Computed values

When a Zn atom (bonded to 4 O; 2.04 Å from the defect) at an O vacancy holding one H (charge +1; as H on metal; the missing O was bonded to 2 Ga and 1 Zn; nearest metals Zn at 2.0 Å, Ga at 2.5 Å, Ga at 3.3 Å, In at 3.6 Å and In at 3.7 Å) in low-density non-crystalline InGaZnO₄ (mass density 4.75 g/cm³) is calculated with r²SCAN (remark: not checked against measurements; a learned potential made the glass; includes a lasting rearrangement of the glass; without the cell's charged background, about 0.2 eV higher per unit of positive charge; with the core hole its sign may differ), the initial-state Zn 1s core-level binding energy shift relative to the Zn average in the defect-free film is 0.58 eV and the initial-state ΔBE(Zn 1s) vs. the same atom without the defect is 0.43 eV.